First-principles data

[r2SCAN] Pb₄CaTe₅ in R3̄m: effective mass of electrons = 0.20 m_e
[LDA] CaB₂S₄ in Cccm (remark: doubtful: it includes the strain energy of another functional's geometry): formation energy = -1.06 eV atom⁻¹
[TPSS] Hf3Zr3RhSb2 in P-62m: DOS near EF (about ±0.2 eV) = 0.713 states/eV per atom
[MACE-MPA-0 (machine-learned potential)] Ta₂RuAl₃ in P6₃/mmc: compression modulus = 182 GPa
[AM05] Y₂ZrC₃ in P3̄m1: DOS near EF (about ±0.2 eV) = 0.611 states/eV per atom
[HSE06+D3] AlAsSiS in P3m1, biaxial ε∥ = +0.5%, (0001) plane: calculated band gap Eg = 1.92 eV
[HSE06+D3] C20H16Br2 in P-1, at 6 GPa: calculated band gap Eg = 3.63 eV
[r2SCAN] CuNi₂Se₄ in C2/m: DOS near EF (about ±0.2 eV) = 0.584 states/eV per atom